- the aqueous cleavage of the Si-O bond of Si(OH)3-OB(OH)2 (a cluster model of borosilicate glass) by HF, 3 further explicit waters, etchant at 1 mol/L, associative path: ωB97M-V/C-PCM//B3LYP-D4 (remark: this method missed its lab check; in ωB97M-V/SMD it lies below a neighboring minimum, so is no barrier from that side) relative free energy of the second transition structure (H transfer) at 25 °C, with the sum of the isolated reactants set to zero 30.2 kJ mol⁻¹, Gibbs free energy change from the isolated reactants to transition state 3 (silicon–oxygen bond scission) at 25 °C 29.2 kJ mol⁻¹
- the gas-phase ion-pair formation e⁻ + SiOF → SiF⁺ + O⁻ + e⁻: CCSD(T)//ωB97X-D3(BJ) (remark: not checked against measurements) reaction threshold energy from thermochemistry at 0 K 11.59 eV
- MoO2Br2 on the Si-terminated (110) surface of Mo3Si: optB88-vdW//rev-vdW-DF2 (remark: the same calculation in rev-vdW-DF2 missed its lab check) adsorption energy ΔE_ads (exothermic negative) -3.34 eV, ΔE_form (ref. Mo(s), HBr(g), H2O(g), H2(g)) -4.32 eV
- gaseous ZrH2F, name: fluorodihydridozirconium: CCSD(T)//ωB97X-D3(BJ) (remark: not checked against measurements; a ground state's spin is unsure) adiabatic EA 0.74 eV, anion vertical detachment energy 0.84 eV